| crystal | space group | case | method | remark | result |
|---|---|---|---|---|---|
| GaN(0001) with co-adsorbed H on surrounding sites | - | reaction Mg(C5H5)2(g) + NH2* → NH(MgC5H5)* + C5H6(g) (exchange with a surface group; the two bonds swap partners) at a surface Ga atom, H on three top atoms in four, a neighbouring Ga bears H, 1.05 nm² cell | transition-state theory on rev-vdW-DF2//r2SCAN+rVV10 | not checked against measurements; the surface rearranged as it relaxed | log k (base 10, s⁻¹) relative to an intermediate as the starting state, T = 700 °C 4.8; log k (base 10, s⁻¹) relative to an intermediate as the starting state, T = 900 °C 6.3; log k (base 10, s⁻¹) relative to an intermediate as the starting state, T = 1100 °C 7.4 |
| TiAl3 | I4/mmm | Li on Ti's site | optB86b-vdW on r2SCAN geometries | not checked against measurements | E_sol(Li), μ_Li = E_bulk(Li), μ_Ti = E_bulk(Ti) 1.49 eV |
| first transition state in the aqueous cleavage of the Si-O bond of Si(OSiH3)2(SiH3)-OSiH3 (a cluster model of silicon's native oxide) by HF | - | 3 further explicit waters, etchant at 1 mol/L, associative path; at this point: Si-F forms and 2 H transfers | B3LYP-D4/C-PCM | - | d(Si–O) for the bond to the leaving group 1.659 Å; unsigned wavenumber of the imaginary mode 447 cm-1; incipient Si–F bond length 2.011 Å; ∠(forming bond, bond to LG) 85 ° |
| wurtzite AlN | P63mc | C on N's site next to interstitial H, charge +1, spin 1/2, about Cs symmetry, nucleus: Al with 3 N at 1.83 to 1.88 Å, 1 H at 1.97 Å and 1 C at 2.03 Å, 2.03 Å from the atom with the most spin, mean of 2 alike | PBEsol on HSE06 geometries | the isotropic part lacks core polarization | isotropic ²⁷Al HFCC -12.6 MHz; b(²⁷Al) = (A∥ − A_iso)/2 2.58 MHz |
| monoclinic HfO2(-111) hydroxylated to 2.3 bridged and 2.3 terminal OH groups/nm² | - | Cl atom (bonded to Ti, and to Hf of the surface; one of 2 alike) of intact adsorbed TiCl4, coverage 0.76 per nm² | PBEsol ΔSCF on r2SCAN+rVV10 geometries | its lab check passed, but had no case like this; a bond of the surface opens | Cl 2p3/2 XPS peak position on a binding-energy scale zeroed at the adsorbate-free surface's vacuum level and calibrated with one measured line 203.88 eV |
| amorphous In-Ga-Zn oxide (In:Ga:Zn = 2:2:1) | - | O atom (bonded to 1 In, 2 Ga and 1 Zn; 3.06 Å from the defect) at interstitial H (charge -1; as a hydroxyl; nearest metals Zn at 2.3 Å, Zn at 2.4 Å, Ga at 2.7 Å, Zn at 2.7 Å and Ga at 2.7 Å) | r2SCAN | such values missed their lab check; a learned potential made the glass; the structure isn't a minimum in HSE06; metals trap two of the electrons, and in HSE06 such forms are almost never as stable as charge +1 | NQCC C_Q for ¹⁷O 2.76 MHz; electric-field-gradient (EFG) asymmetry η 0.85 |
| amorphous indium gallium zinc oxide with an atomic ratio of In:Ga:Zn = 2:3:1 | - | O atom (bonded to 1 In and 2 Ga; 2.84 Å from the defect) at an O vacancy holding one H (charge +1; as H on metal; the missing O was bonded to 2 In, 1 Ga and 1 Zn; nearest metals Ga at 1.8 Å, In at 2.1 Å, Zn at 2.5 Å, In at 2.5 Å and In at 3.6 Å) | r2SCAN | such values missed their lab check; a learned potential made the glass | NQCC C_Q for ¹⁷O 4.90 MHz; electric-field-gradient (EFG) asymmetry η 0.42 |
| gas-phase reaction Zn(NMe2)(OH) → Zn(NMe2) + OH | - | - | PBE0-D3(BJ) | not checked against measurements | bond strength as the dissociation enthalpy at T = 298 K 401.4 kJ/mol; entropy of reaction, ΔS_rxn (T = 298 K, P = 1 bar) 146 J/(mol K) |